Simulation summary

Calculations on a surface Hf atom (bonded to 4 F and 4 O; 2.2 Å below the adsorbate-free surface's top heavy atom) beside intact adsorbed BuSH on fluorinated monoclinic HfO₂(1̄11) with a surface F density of 18.3 × 10¹⁴ cm⁻² (at a coverage of 0.76/nm²) with r2SCAN+rVV10 (remark: the surface is metastable, as it has a lower form; a bond of the surface opens) yield a shortest Hf-F bond distance of 1.90 angstrom, a length of the longest hafnium–fluorine bond of 2.23 angstrom, a shortest Hf-O bond distance of 2.10 angstrom and a length of the longest hafnium–oxygen bond of 2.39 angstrom.